amorphous multicomponent oxide with In, Ga and Zn cations in a mole ratio of 2:1:2, O atom (bonded to 1 In and 3 Zn at 1.96 to 2.10 Å), melt-quench model no. 6, without defects
functional: LAK on r2SCAN geometries
remark: such values missed their lab check; a learned potential made the glass
electric quadrupole coupling constant C_Q of the O-17 nucleus: 2.61 MHz